Simulation summary

formula & case & method & remark & result \\
\hline
β-Si3N4 (0001) with surface densities of 6.0 nm⁻² for NH2 and 6.0 nm⁻² for NH & Cl atom (in Cl3H3N2W; bonded to W; one of 3 alike) of the adsorbed product of the step N-WCl4* + N2H4 → N-WCl3(NHNH2)* + HCl (earlier: WCl5 binds at N-H and loses Cl as HCl), areal coverage of 0.67 per square nanometer & r2SCAN ΔSCF on r2SCAN+rVV10 geometries & not checked against measurements; the product may have lower forms & core-level Cl 2p3/2 binding-energy shift (relative to Cl bonded to H in gaseous HCl) -5.25 eV; initial-state part of the Cl 2p3/2 shift (relative to Cl bonded to H in gaseous HCl) -2.63 eV; final-state (screening) part of the Cl 2p3/2 shift (relative to Cl bonded to H in gaseous HCl) -2.62 eV \\
adsorbate-free Ag(111) & Cl atom (in ClMoO2; bonded to Mo) of the adsorbed product of the step MoO2Cl2 → MoO2Cl* + Cl*, areal coverage of 0.87 per square nanometer & r2SCAN ΔSCF on r2SCAN+rVV10 geometries & not checked against measurements; the product may have lower forms & core-level Cl 2p3/2 binding-energy shift (relative to Cl bonded to Mo in gaseous MoO2Cl2, after adding the adsorbate-free surface's work function) -3.57 eV; initial-state part of the Cl 2p3/2 shift (relative to Cl bonded to Mo in gaseous MoO2Cl2, after adding the adsorbate-free surface's work function) -1.02 eV; final-state (screening) part of the Cl 2p3/2 shift (relative to Cl bonded to Mo in gaseous MoO2Cl2, after adding the adsorbate-free surface's work function) -2.55 eV \\
gaseous indium trichloride (InCl3) & Cl atom (bonded to In; one of 3 alike), isolated molecule & all-electron r2SCAN ΔSCF on r2SCAN+rVV10 geometries & its lab check passed, but lacked some of these elements & core-level Cl 2p3/2 binding-energy shift (relative to Cl bonded to H in gaseous HCl) -1.43 eV \\
bare Al(111) & Cl atom (bonded to W) of intact adsorbed WCl5, coverage 0.91 per nm² & r2SCAN ΔSCF on r2SCAN+rVV10 geometries & not checked against measurements; may be in another magnetic state; a charge-transfer final state, so the main line may lie higher & core-level Cl 2p3/2 binding-energy shift (relative to Cl bonded to H in gaseous HCl, after adding the adsorbate-free surface's work function) -6.33 eV; final-state (screening) part of the Cl 2p3/2 shift (relative to Cl bonded to H in gaseous HCl, after adding the adsorbate-free surface's work function) -4.19 eV \\
hydroxylated wurtzite ZnO(0001), with 5.6 bridging OH per nm² & Cl atom (bonded to Cl, and to O of the surface) of intact adsorbed Cl2, coverage 0.92 per nm² & HSE06 ΔSCF on r2SCAN+rVV10 geometries & not checked against measurements; the slab has an unscreened polarization field; partly dissociated, with a bond stretched by over 18%; at best metastable, as a reacted form is lower; a bond of the surface opens; less sure, as electrons probably drifted into a level that the hole pulls down & core-level Cl 2p3/2 binding-energy shift (relative to Cl bonded to Cl in gaseous Cl2) -3.97 eV \\
amorphous SiO2 surface with OH at an areal density of 4.1 nm⁻² & Cl atom (in Cl2Mo; bonded to Mo; Cl-Mo 2.24 Å) of the adsorbed product of the step O-H* + (O)2MoCl3* → (O)3MoCl2* + HCl (earlier: MoCl5 binds at O-H and loses Cl as HCl, then the grafted group loses Cl as HCl to another O-H), areal coverage of 0.69 per square nanometer & HSE06 ΔSCF on r2SCAN+rVV10 geometries & not checked against measurements; one small patch, and a learned potential made the glass; the surface is metastable, as it has a lower form; the product may have lower forms & core-level Cl 2p3/2 binding-energy shift (relative to Cl bonded to H in gaseous HCl) -1.89 eV \\
(OH + H)/Si(100)-(2×1) (one pair per dimer, all OH on one side of the row) & Cl atom (bonded to Nb; Cl-Nb 2.27 Å) of intact adsorbed NbCl5, areal coverage of 0.85 per square nanometer & HSE06 ΔSCF on r2SCAN+rVV10 geometries & not checked against measurements; the surface is metastable, as it has a lower form; less sure, as electrons probably drifted into a level that the hole pulls down & core-level Cl 2p3/2 binding-energy shift (relative to Cl bonded to Nb in gaseous NbCl5, a mean over 5 such atoms) -2.05 eV \\
F/a-HfO2 at 6.7 F atoms nm⁻² & Cl atom (bonded to Zr, and to 2 Hf of the surface) of intact adsorbed ZrCl4, areal coverage of 0.84 per square nanometer & r2SCAN ΔSCF on r2SCAN+rVV10 geometries & not checked against measurements; one small patch, and a learned potential made the glass; the surface is metastable, as it has a lower form; a bond of the surface opens & core-level Cl 2p3/2 binding-energy shift (relative to Cl bonded to Zr in gaseous ZrCl4) -0.99 eV; initial-state part of the Cl 2p3/2 shift (relative to Cl bonded to Zr in gaseous ZrCl4) 0.23 eV; final-state (screening) part of the Cl 2p3/2 shift (relative to Cl bonded to Zr in gaseous ZrCl4) -1.22 eV \\
adsorbate-free Pt(111) & Cl atom (bonded to 3 Pt of the surface) of the adsorbed product of the step MoOCl4 → MoOCl3* + Cl*, areal coverage of 0.94 per square nanometer & r2SCAN ΔSCF on r2SCAN+rVV10 geometries & not checked against measurements; the program warned about the relaxation's electronic state; the product may have lower forms & core-level Cl 2p3/2 binding-energy shift (relative to Cl bonded to Mo in gaseous MoOCl4, after adding the adsorbate-free surface's work function) -1.52 eV; initial-state part of the Cl 2p3/2 shift (relative to Cl bonded to Mo in gaseous MoOCl4, after adding the adsorbate-free surface's work function) 1.28 eV; final-state (screening) part of the Cl 2p3/2 shift (relative to Cl bonded to Mo in gaseous MoOCl4, after adding the adsorbate-free surface's work function) -2.80 eV \\
adsorbate-free Ir(111) & Cl atom (in Cl2MoO; bonded to Mo) of the adsorbed product of the step MoO2Cl2 → MoOCl2* + O*, areal coverage of 0.98 per square nanometer & PBEsol ΔSCF on r2SCAN+rVV10 geometries & not checked against measurements; the product may have lower forms & core-level Cl 2p3/2 binding-energy shift (relative to Cl bonded to Mo in gaseous MoO2Cl2, after adding the adsorbate-free surface's work function) -2.69 eV \\
amorphous Ta2O5 surface with OH at an areal density of 4.7 nm⁻² & Cl atom (bonded to Hf; accepting an H bond from O; one of 3 alike) of intact adsorbed HfCl4, areal coverage of 0.79 per square nanometer & HSE06 ΔSCF on r2SCAN+rVV10 geometries & not checked against measurements; one small patch, and a learned potential made the glass; the surface is metastable, as it has a lower form & core-level Cl 2p3/2 binding-energy shift (relative to Cl bonded to Hf in gaseous HfCl4) -3.06 eV \\
pristine (-111) facet of m-ZrO2 & Cl atom (bonded to Si; 1.9 Å above the adsorbate-free surface's top heavy atom) of intact adsorbed SiCl4, areal coverage of 0.75 per square nanometer & r2SCAN ΔSCF on r2SCAN+rVV10 geometries & not checked against measurements; at best metastable, as a reacted form is lower & core-level Cl 2p3/2 binding-energy shift (relative to Cl bonded to Si in gaseous SiCl4) -2.64 eV; initial-state part of the Cl 2p3/2 shift (relative to Cl bonded to Si in gaseous SiCl4) -1.26 eV; final-state (screening) part of the Cl 2p3/2 shift (relative to Cl bonded to Si in gaseous SiCl4) -1.38 eV \\
pristine anatase TiO2(101) & Cl atom (bonded to Al, and to Ti of the surface) of intact adsorbed AlMe2Cl, areal coverage of 0.86 per square nanometer & r2SCAN ΔSCF on r2SCAN+rVV10 geometries & not checked against measurements & core-level Cl 2p3/2 binding-energy shift (relative to Cl bonded to Al in gaseous AlMe2Cl) -1.35 eV; initial-state part of the Cl 2p3/2 shift (relative to Cl bonded to Al in gaseous AlMe2Cl) 0.28 eV; final-state (screening) part of the Cl 2p3/2 shift (relative to Cl bonded to Al in gaseous AlMe2Cl) -1.63 eV \\
adsorbate-free Cu(100) & Cl atom (in ClH2Si; bonded to Si) of the adsorbed product of the step SiH2Cl2 → SiH2Cl* + Cl*, areal coverage of 0.99 per square nanometer & r2SCAN ΔSCF on r2SCAN+rVV10 geometries & not checked against measurements; the product may have lower forms & core-level Cl 2p3/2 binding-energy shift (relative to Cl bonded to Si in gaseous SiH2Cl2, after adding the adsorbate-free surface's work function) -2.85 eV; initial-state part of the Cl 2p3/2 shift (relative to Cl bonded to Si in gaseous SiH2Cl2, after adding the adsorbate-free surface's work function) -0.27 eV; final-state (screening) part of the Cl 2p3/2 shift (relative to Cl bonded to Si in gaseous SiH2Cl2, after adding the adsorbate-free surface's work function) -2.58 eV \\